DFT results

With rev-vdW-DF2, we obtain for a pseudomorphic Os film on W(110) (remark: the same calculation in r2SCAN+rVV10 missed its lab check on wetting) an energy per atom to add monolayer 1 from the unstrained bulk metal (negative if it wets) of 0.11 eV, an energy per atom to add monolayer 2 from the unstrained bulk metal of 0.60 eV, an energy per atom to add monolayer 3 from the unstrained bulk metal of 0.42 eV, a change in surface energy from the first monolayer, against the bulk metal of 0.26 J/m² and a binding energy per atom of the first monolayer against free atoms (positive if bound) of 8.60 eV.
Calculations on a pseudomorphic Ir film on Mo(110) with RPBE (remark: the same calculation in r2SCAN+rVV10 missed its lab check on wetting) yield an energy per atom to add monolayer 1 from the unstrained bulk metal (negative if it wets) of -0.46 eV, an energy per atom to add monolayer 2 from the unstrained bulk metal of 0.53 eV, an energy per atom to add monolayer 3 from the unstrained bulk metal of 0.25 eV, a change in surface energy from the first monolayer, against the bulk metal of -1.03 J/m², a binding energy per atom of the first monolayer against free atoms (positive if bound) of 6.99 eV and an energy per atom to bury the first monolayer under the substrate's top layer of 0.46 eV.
Calculations on pseudomorphic Au on bare TiC(100) with RPBE (remark: the same calculation in r2SCAN+rVV10 missed its lab check on wetting) yield an energy per atom to add monolayer 1 from the unstrained bulk metal (negative if it wets) of 0.37 eV, an energy per atom to add monolayer 2 from the unstrained bulk metal of -0.44 eV, an energy per atom to add monolayer 3 from the unstrained bulk metal of 0.06 eV, a change in surface energy from the first monolayer, against the bulk metal of 0.64 J/m² and a binding energy per atom of the first monolayer against free atoms (positive if bound) of 2.08 eV.
With RPBE, we obtain for a pseudomorphic Au film on Ir(111) (remark: the same calculation in r2SCAN+rVV10 missed its lab check on wetting) an energy per atom to add monolayer 1 from the unstrained bulk metal (negative if it wets) of -0.23 eV, an energy per atom to add monolayer 2 from the unstrained bulk metal of 0.04 eV, an energy per atom to add monolayer 3 from the unstrained bulk metal of 0.11 eV, a change in surface energy from the first monolayer, against the bulk metal of -0.58 J/m², a binding energy per atom of the first monolayer against free atoms (positive if bound) of 2.69 eV and an energy per atom to bury the first monolayer under the substrate's top layer of 1.07 eV.
Calculations on pseudomorphic V on monolayer h-BN with r2SCAN+rVV10 (remark: this method missed its lab check on wetting) yield an energy per atom to add monolayer 1 from the unstrained bulk metal (negative if it wets) of 1.50 eV, an energy per atom to add monolayer 2 from the unstrained bulk metal of 0.43 eV, an energy per atom to add monolayer 3 from the unstrained bulk metal of 0.25 eV, a change in surface energy from the first monolayer, against the bulk metal of 4.43 J/m² and a binding energy per atom of the first monolayer against free atoms (positive if bound) of 3.42 eV.
With GGA-PBEsol, we obtain for coherently strained Zr on TiN(111) with a full O monolayer where the next N layer would sit (remark: the same calculation in r2SCAN+rVV10 missed its lab check on wetting; an idealized termination) an energy per atom to add monolayer 1 from the unstrained bulk metal (negative if it wets) of 0.47 eV, an energy per atom to add monolayer 2 from the unstrained bulk metal of -0.21 eV, an energy per atom to add monolayer 3 from the unstrained bulk metal of 0.08 eV, a change in surface energy from the first monolayer, against the bulk metal of 0.98 J/m² and a binding energy per atom of the first monolayer against free atoms (positive if bound) of 6.32 eV.
With RPBE, we obtain for a pseudomorphic Nb film on Au(100) (remark: the same calculation in r2SCAN+rVV10 missed its lab check on wetting) an energy per atom to add monolayer 1 from the unstrained bulk metal (negative if it wets) of 1.00 eV, a change in surface energy from the first monolayer, against the bulk metal of 1.82 J/m², a binding energy per atom of the first monolayer against free atoms (positive if bound) of 5.38 eV and an energy per atom to bury the first monolayer under the substrate's top layer of -1.34 eV.
Calculations on a pseudomorphic Ir film on Zr(0001) with rev-vdW-DF2 (remark: the same calculation in r2SCAN+rVV10 missed its lab check on wetting) yield an energy per atom to add monolayer 1 from the unstrained bulk metal (negative if it wets) of -0.25 eV, an energy per atom to add monolayer 2 from the unstrained bulk metal of 1.76 eV, an energy per atom to add monolayer 3 from the unstrained bulk metal of 0.68 eV, a change in surface energy from the first monolayer, against the bulk metal of -0.44 J/m², a binding energy per atom of the first monolayer against free atoms (positive if bound) of 7.95 eV and an energy per atom to bury the first monolayer under the substrate's top layer of -0.52 eV.
With RPBE, we obtain for a pseudomorphic Ti film on Pd(111) (remark: the same calculation in r2SCAN+rVV10 missed its lab check on wetting; the slab's magnetism may be an artefact) an energy per atom to add monolayer 1 from the unstrained bulk metal (negative if it wets) of -0.18 eV, an energy per atom to add monolayer 2 from the unstrained bulk metal of -0.09 eV, an energy per atom to add monolayer 3 from the unstrained bulk metal of 0.14 eV, a change in surface energy from the first monolayer, against the bulk metal of -0.42 J/m² and a binding energy per atom of the first monolayer against free atoms (positive if bound) of 4.99 eV.
With r2SCAN+rVV10, we obtain for pseudomorphic Fe on monolayer h-BN (remark: this method missed its lab check on wetting) an energy per atom to add monolayer 1 from the unstrained bulk metal (negative if it wets) of 1.66 eV, an energy per atom to add monolayer 2 from the unstrained bulk metal of 0.02 eV, an energy per atom to add monolayer 3 from the unstrained bulk metal of 0.09 eV, a change in surface energy from the first monolayer, against the bulk metal of 4.92 J/m² and a binding energy per atom of the first monolayer against free atoms (positive if bound) of 3.22 eV.
With rev-vdW-DF2, we obtain for pseudomorphic Cu on monolayer h-BN (remark: the same calculation in r2SCAN+rVV10 missed its lab check on wetting) an energy per atom to add monolayer 1 from the unstrained bulk metal (negative if it wets) of 0.78 eV, an energy per atom to add monolayer 2 from the unstrained bulk metal of 0.17 eV, an energy per atom to add monolayer 3 from the unstrained bulk metal of 0.00 eV, a change in surface energy from the first monolayer, against the bulk metal of 2.30 J/m² and a binding energy per atom of the first monolayer against free atoms (positive if bound) of 2.81 eV.
Calculations on a pseudomorphic Mo film on Al(100) with rev-vdW-DF2 (remark: the same calculation in r2SCAN+rVV10 missed its lab check on wetting) yield an energy per atom to add monolayer 1 from the unstrained bulk metal (negative if it wets) of 1.19 eV, a change in surface energy from the first monolayer, against the bulk metal of 2.34 J/m², a binding energy per atom of the first monolayer against free atoms (positive if bound) of 5.56 eV and an energy per atom to bury the first monolayer under the substrate's top layer of -1.01 eV.
Calculations on pseudomorphic Ir on the bare W-face of WC(0001) with r2SCAN+rVV10 (remark: this method missed its lab check on wetting) yield an energy per atom to add monolayer 1 from the unstrained bulk metal (negative if it wets) of -0.86 eV, an energy per atom to add monolayer 2 from the unstrained bulk metal of 0.70 eV, an energy per atom to add monolayer 3 from the unstrained bulk metal of 0.26 eV, a change in surface energy from the first monolayer, against the bulk metal of -1.89 J/m² and a binding energy per atom of the first monolayer against free atoms (positive if bound) of 8.44 eV.
Calculations on a pseudomorphic Zn film on Ag(110) with rev-vdW-DF2 (remark: the same calculation in r2SCAN+rVV10 missed its lab check on wetting) yield an energy per atom to add monolayer 1 from the unstrained bulk metal (negative if it wets) of -0.20 eV, a change in surface energy from the first monolayer, against the bulk metal of -0.27 J/m², a binding energy per atom of the first monolayer against free atoms (positive if bound) of 1.31 eV and an energy per atom to bury the first monolayer under the substrate's top layer of 0.12 eV.
Calculations on a pseudomorphic Pd film on V(100) with r2SCAN+rVV10 (remark: this method missed its lab check on wetting; the slab's magnetism may be an artefact; this method wrongly makes the bulk metal magnetic) yield an energy per atom to add monolayer 1 from the unstrained bulk metal (negative if it wets) of -1.14 eV, an energy per atom to add monolayer 2 from the unstrained bulk metal of 0.05 eV, an energy per atom to add monolayer 3 from the unstrained bulk metal of 0.15 eV and a change in surface energy from the first monolayer, against the bulk metal of -2.06 J/m².
Calculations on a pseudomorphic Fe film on V(100) with r2SCAN+rVV10 (remark: this method missed its lab check on wetting; the slab's magnetism may be an artefact) yield an energy per atom to add monolayer 1 from the unstrained bulk metal (negative if it wets) of -0.14 eV, a change in surface energy from the first monolayer, against the bulk metal of -0.25 J/m² and a binding energy per atom of the first monolayer against free atoms (positive if bound) of 5.02 eV.
Calculations on a pseudomorphic Pt film on the bare Ta-terminated θ-TaN(0001) surface with rev-vdW-DF2 (remark: the same calculation in r2SCAN+rVV10 missed its lab check on wetting) yield an energy per atom to add monolayer 1 from the unstrained bulk metal (negative if it wets) of -1.47 eV, an energy per atom to add monolayer 2 from the unstrained bulk metal of 0.11 eV, an energy per atom to add monolayer 3 from the unstrained bulk metal of 0.28 eV and a change in surface energy from the first monolayer, against the bulk metal of -3.16 J/m².
Calculations on pseudomorphic Ti on Mg(0001) with rev-vdW-DF2 (remark: the same calculation in r2SCAN+rVV10 missed its lab check on wetting) yield an energy per atom to add monolayer 1 from the unstrained bulk metal (negative if it wets) of 1.24 eV, an energy per atom to add monolayer 2 from the unstrained bulk metal of -0.18 eV, a change in surface energy from the first monolayer, against the bulk metal of 2.26 J/m², a binding energy per atom of the first monolayer against free atoms (positive if bound) of 4.14 eV and an energy per atom to bury the first monolayer under the substrate's top layer of -0.56 eV.
Calculations on pseudomorphic Ag on bare ZrN(100) with RPBE (remark: the same calculation in r2SCAN+rVV10 missed its lab check on wetting) yield an energy per atom to add monolayer 1 from the unstrained bulk metal (negative if it wets) of 0.45 eV, an energy per atom to add monolayer 2 from the unstrained bulk metal of 0.01 eV, an energy per atom to add monolayer 3 from the unstrained bulk metal of -0.06 eV, a change in surface energy from the first monolayer, against the bulk metal of 0.69 J/m² and a binding energy per atom of the first monolayer against free atoms (positive if bound) of 1.56 eV.
With RPBE, we obtain for pseudomorphic Nb on clean cubic TaN(100) (remark: the same calculation in r2SCAN+rVV10 missed its lab check on wetting; depends on the slab's thickness, as the crystal is unstable; a soft, vacancy-free slab, unlike the real crystal; the slab's layers can slide, which moves energies by 0.2 eV) an energy per atom to add monolayer 1 from the unstrained bulk metal (negative if it wets) of 0.47 eV, an energy per atom to add monolayer 2 from the unstrained bulk metal of 0.05 eV, a change in surface energy from the first monolayer, against the bulk metal of 0.79 J/m² and a binding energy per atom of the first monolayer against free atoms (positive if bound) of 5.91 eV.
Calculations on a pseudomorphic Zr film on Ta(100) with GGA-PBEsol (remark: the same calculation in r2SCAN+rVV10 missed its lab check on wetting) yield an energy per atom to add monolayer 1 from the unstrained bulk metal (negative if it wets) of -0.81 eV, an energy per atom to add monolayer 2 from the unstrained bulk metal of 0.28 eV, an energy per atom to add monolayer 3 from the unstrained bulk metal of 0.00 eV, a change in surface energy from the first monolayer, against the bulk metal of -1.21 J/m², a binding energy per atom of the first monolayer against free atoms (positive if bound) of 7.60 eV and an energy per atom to bury the first monolayer under the substrate's top layer of 1.43 eV.
Calculations on a pseudomorphic Zn film on Al(111) with r2SCAN+rVV10 (remark: this method missed its lab check on wetting) yield an energy per atom to add monolayer 1 from the unstrained bulk metal (negative if it wets) of 0.00 eV, an energy per atom to add monolayer 2 from the unstrained bulk metal of 0.05 eV, an energy per atom to add monolayer 3 from the unstrained bulk metal of 0.02 eV, a change in surface energy from the first monolayer, against the bulk metal of 0.01 J/m², a binding energy per atom of the first monolayer against free atoms (positive if bound) of 1.68 eV and an energy per atom to bury the first monolayer under the substrate's top layer of 0.07 eV.
With r2SCAN+rVV10, we obtain for a pseudomorphic Rh film on Mo(100) (remark: this method missed its lab check on wetting; the slab's magnetism may be an artefact) an energy per atom to add monolayer 1 from the unstrained bulk metal (negative if it wets) of -0.78 eV, a change in surface energy from the first monolayer, against the bulk metal of -1.27 J/m², a binding energy per atom of the first monolayer against free atoms (positive if bound) of 6.57 eV and an energy per atom to bury the first monolayer under the substrate's top layer of 1.27 eV.
With rev-vdW-DF2, we obtain for a pseudomorphic Ni film on W(100) (remark: the same calculation in r2SCAN+rVV10 missed its lab check on wetting) an energy per atom to add monolayer 1 from the unstrained bulk metal (negative if it wets) of -0.81 eV, an energy per atom to add monolayer 2 from the unstrained bulk metal of -0.18 eV, an energy per atom to add monolayer 3 from the unstrained bulk metal of 0.43 eV, a change in surface energy from the first monolayer, against the bulk metal of -1.29 J/m² and an energy per atom to bury the first monolayer under the substrate's top layer of 1.13 eV.